Calculated properties

nonpolar orthorhombic Pbcn HfO2 co-doped with 12.5 cat.% Y and 6.25 cat.% Ge and charge-compensated by vacancies on 3.12% of the oxygen sites, stress-free, one quasi-random Hf26Y4Ge2O62 cell
functional: r2SCAN+rVV10
volume per cation site: 36.43 Å³

polar orthorhombic (Pca21) Hf0.5Zr0.5O2 with Ga on 6.25% of the cation sites and compensating vacancies on 1.56% of the O sites, (001) film at -1% biaxial strain, one quasi-random Hf15Zr15Ga2O63 cell, uniform polarization reversal with the polar and spacer layers swapping roles
functional: r2SCAN+rVV10
volume per cation site (at the transition state): 32.90 Å³
calculated band gap (at the transition state): 4.1 eV

Gd-substituted polar orthorhombic Hf0.5Zr0.5O2 with Gd on 6.25% of cation sites and 1.56% of the O sites vacant to compensate it, (001) film at -1% biaxial strain, one quasi-random Hf15Zr15Gd2O63 cell
functional: r2SCAN+rVV10
volume per cation site: 33.49 Å³
mean polar displacement of the anions from their fluorite sites: 0.280 Å
mean in-plane stress (positive if tensile): -4.6 GPa

antipolar orthorhombic (Pbca) HfO2 with Ce on 12.5% of the cation sites, with the dopants filling adjacent cation planes in turn, normal to the polar phase's c axis, stress-free, Hf28Ce4O64 cell
functional: r2SCAN+rVV10
volume per cation site: 33.89 Å³